Compound, Case, Functional, Remark, Coating-induced spin moment change of the ferromagnetic slab [μB per molecule]
clean Ni(111), "ordered monolayer of the phosphonic acid C12H27O3P (R-PO(OH)2 → RPO3* + H2, R = dodecyl), 3.21 molecules/nm², 1 per cell", r2SCAN+rVV10 on rev-vdW-DF2 geometries, not checked against measurements; uncertain by about 0.2 μB, 0.4
clean Co(0001), "ordered monolayer of the alkyne C20H38 (R-C≡CH → RCC* + ½ H2, R = octadecyl), 3.81 molecules/nm², 1 per cell", BEEF-vdW on rev-vdW-DF2 geometries, not checked against measurements; uncertain by about 0.2 μB, -1.2